{"compound": "AgPd2V", "space_group": "No. 123", "system": "(110) slab, 9.8 Å film", "method": "OFR2", "mean density of states in a window of roughly ±0.2 eV centred on EF [states/eV per atom]": 0.825}
{"compound": "ordered Zr0.5Ti1.5Mn", "space_group": "No. 123", "method": "HSE06 hybrid DFT", "calculated bandgap energy [eV]": 0.00}
{"compound": "CGe3Si4", "space_group": "No. 115", "system": "P replacing Ge (site 1 of 2), 1 in 12", "method": "r2SCAN meta-GGA", "ΔE_sub [eV]": -0.36}
{"compound": "Bi2CuY6", "space_group": "No. 157", "system": "neutral Cu on the Y site (14-fold site), 27-atom cell, from the pure elements", "method": "PET-OMat-S (machine-learned potential)", "energy of formation [eV]": 0.70}
{"compound": "Ga4Al2P3As3", "space_group": "Pm", "system": "neutral Al-on-As antisite (site 1 of 3), 24-atom cell, from the pure elements", "method": "SevenNet-0+D3(BJ) (machine-learned potential)", "energy of formation [eV]": 2.39}
{"compound": "CoMg", "space_group": "No. 227", "system": "Cu replacing Co (site 1 of 2), 1 in 12", "method": "PBEsol+DMFT", "largest paramagnetic-state d-shell local moment at long times [μ_B]": 0.518, "largest equal-time local magnetic moment of any d shell [μ_B]": 1.466}
{"compound": "Hf3MnN", "space_group": "No. 63", "system": "neutral N vacancy, 30-atom cell, from the pure elements", "method": "r²SCAN+rVV10", "energy of formation [eV]": 4.09}
{"compound": "AuSnU", "space_group": "No. 194", "system": "(11-20) slab, 5.0 Å film", "method": "PBEsol+SOC", "remark": "doubtful: the cells may be in different spin or electronic states, so their differences needn't come from the stated change", "mean density of states in a window of roughly ±0.2 eV centred on EF [states/eV per atom]": 1.526, "largest atomic spin magnetic moment [μ_B]": 2.574, "max. abs. orbital moment on a single atom [μ_B]": 1.615}
{"compound": "CCuNO", "space_group": "No. 11", "method": "HSE06+D3(BJ)", "lowest photon energy hν with α ≥ 10 μm⁻¹ [eV]": 3.908, "reflectance at 589 nm [%]": 15.23, "optical constant n at 589 nm": 2.280, "589 nm extinction coefficient": 0.000, "optical constant n at 193 nm": 1.718, "193 nm extinction coefficient": 1.424}
{"compound": "AlCu6Zn5", "space_group": "No. 12", "method": "r²SCAN+rVV10", "mean density of states in a window of roughly ±0.4 eV centred on EF [states/eV per atom]": 0.221}
{"compound": "CoFe6NiPt2", "space_group": "No. 99", "system": "Cu replacing Fe (next to 4 Fe and 8 Pt), 16.7% Cu", "method": "r2SCAN meta-GGA", "mean density of states in a window of roughly ±0.4 eV centred on EF [states/eV per atom]": 0.560, "spin polarisation in the vicinity of the Fermi level [%]": -46.96, "total spin moment ms of the cell [μ_B]": 17.39, "largest atomic spin magnetic moment [μ_B]": 3.166}
{"compound": "CoNi2", "system": "(001) film, about 12 Å thick ({111} on the underlying cubic axes), with Pt for the outermost Ni", "method": "PBEsol+DMFT", "largest paramagnetic-state d-shell local moment at long times [μ_B]": 1.315, "largest equal-time local magnetic moment of any d shell [μ_B]": 1.770, "quasiparticle mass enhancement factor m*/mb": 2.504}